Within GAM, the (101) surface of V2Pt (space group I4/mmm) (12.9 Å film) (remark: doubtful: it includes the strain energy of another functional's geometry) is found to have a specific surface energy of 2.78 J m⁻².

tetragonal Rb$_{2}$MgCl$_{2}$I$_{2}$ (100) (space group I4/mmm) (t$_{film}$ = 10.2 Å) was studied in DFT (PBEsol), where its specific surface energy equals 0.19 J m⁻².

The (110) surface of TiNb2Mn3 (space group P4/mmm) (8.5 Å film) was studied in mBEEF (remark: doubtful: it includes the strain energy of another functional's geometry), where its specific surface energy equals 2.57 J m⁻².

trigonal KTlAu$_{2}$Te$_{2}$ (11$\bar{2}$0) (space group P$\bar{3}$m1) (t$_{film}$ = 9.3 Å) was studied in HSE06 hybrid DFT (remark: doubtful: it includes the strain energy of another functional's geometry), where its specific surface energy equals 0.21 J m⁻².

Within HSE06 hybrid DFT, hexagonal Mg$_{2}$PtSn (0001) (space group P6$_{3}$/mmc) (t$_{film}$ = 4.2 Å) (remark: doubtful: it includes the strain energy of another functional's geometry) is found to have a specific surface energy of 0.98 J m⁻².

tetragonal Au$_{3}$Ag$_{2}$ (110) (space group I4/mmm) (t$_{film}$ = 8.1 Å) was studied in EAM (force field), where its specific surface energy equals 1.03 J m⁻².

Within optB88-vdW, rhombohedral Ir$_{3}$Cu$_{2}$ (0001) (space group R$\bar{3}$m) (t$_{film}$ = 10.7 Å) (remark: doubtful: it includes the strain energy of another functional's geometry) is found to have a specific surface energy of 2.47 J m⁻².

monoclinic Cd$_{2}$ZnS$_{2}$Te (010) (space group Cm) (t$_{film}$ = 6.2 Å) was studied in HSE06 hybrid DFT, where its specific surface energy equals 0.32 J m⁻².

Within HSE06 hybrid DFT, the (110) surface of MoPAs (space group C2/m) (8.9 Å film) (remark: doubtful: it includes the strain energy of another functional's geometry) is found to have a specific surface energy of 1.47 J m⁻².

Within DFT (PBEsol), the (100) surface of CsLiCdTe2 (space group I-4m2) (9.2 Å film) is found to have a specific surface energy of 0.35 J m⁻².

Within DFT-LDA, monoclinic Ca$_{2}$CuGe$_{2}$ (010) (space group C2/m) (t$_{film}$ = 6.5 Å) (remark: doubtful: it includes the strain energy of another functional's geometry) is found to have a specific surface energy of 1.25 J m⁻².

Within r2SCAN meta-GGA, the (11-20) surface of Hf3ZrN3 (space group R3m) (4.8 Å film) is found to have a specific surface energy of 2.50 J m⁻².

monoclinic BaScAuSe$_{3}$ (010) (space group P2$_{1}$/m) (t$_{film}$ = 10.2 Å) was studied in r²SCAN+SOC (remark: doubtful: it includes the strain energy of another functional's geometry), where its specific surface energy equals 0.49 J m⁻².

Within r2SCAN meta-GGA, the (100) surface of FeAsTe (space group P21/c) (11.2 Å film) is found to have a specific surface energy of 0.82 J m⁻².

Within DFT (PBEsol), the (001) surface of FeSeS (space group P213) (13.8 Å film) is found to have a specific surface energy of 1.22 J m⁻².

B19′ NiTi (001) (t$_{film}$ = 4.6 Å) was studied in HSE12s (remark: doubtful: it includes the strain energy of another functional's geometry), where its specific surface energy equals 1.97 J m⁻².

Within HSE06 hybrid DFT, the (001) surface of Sr2CaAu (space group Pnma) (10.7 Å film) (remark: doubtful: it includes the strain energy of another functional's geometry) is found to have a specific surface energy of 0.55 J m⁻².

Within optB88-vdW, tetragonal LaYGa$_{2}$ (110) (space group P4/mmm) (t$_{film}$ = 5.1 Å) (remark: doubtful: it includes the strain energy of another functional's geometry) is found to have a specific surface energy of 1.03 J m⁻².

rhombohedral Fe$_{3}$SnGe (10$\bar{1}$1) (space group R$\bar{3}$m) (t$_{film}$ = 17.0 Å) was studied in DFT (PBEsol), where its specific surface energy equals 1.48 J m⁻².

Within HSE06 hybrid DFT, tetragonal Hf$_{2}$AgZn$_{2}$ (101) (space group P4/mbm) (t$_{film}$ = 10.2 Å) (remark: doubtful: it includes the strain energy of another functional's geometry) is found to have a specific surface energy of 1.86 J m⁻².

tetragonal FeCoPd$_{2}$ (100) (space group I4/mmm) (t$_{film}$ = 3.7 Å) was studied in r2SCAN meta-GGA (remark: doubtful: it includes the strain energy of another functional's geometry), where its specific surface energy equals 1.93 J m⁻².

tetragonal BaFeSi$_{3}$ (100) (space group I4mm) (t$_{film}$ = 10.6 Å) was studied in HISS (remark: doubtful: it includes the strain energy of another functional's geometry), where its specific surface energy equals -0.80 J m⁻².

Within r2SCAN meta-GGA, trigonal MgPbSnSe$_{3}$ (11$\bar{2}$0) (space group P3m1) (t$_{film}$ = 8.3 Å) is found to have a specific surface energy of 0.24 J m⁻².

rhombohedral ZnInPS (11$\bar{2}$0) (space group R3m) (t$_{film}$ = 12.0 Å) was studied in DFT-LDA (remark: doubtful: it includes the strain energy of another functional's geometry), where its specific surface energy equals 0.61 J m⁻².